HSE06 on r2SCAN geometries gives a Zn atom (bonded to 4 O; 3.15 Å from the defect) at interstitial H (charge -1; as H on metal; nearest metals Zn at 1.7 Å, Ga at 1.8 Å, Zn at 3.1 Å, Zn at 3.2 Å and Ga at 3.2 Å) in non-crystalline Ga-Zn oxide of metal composition Ga:Zn = 1:1 (remark: such values missed their lab check; a learned potential made the glass; usually not the lowest form at this charge; the sign means little, as η is near 1) a zinc-67 quadrupolar coupling C_Q of 25.4 MHz.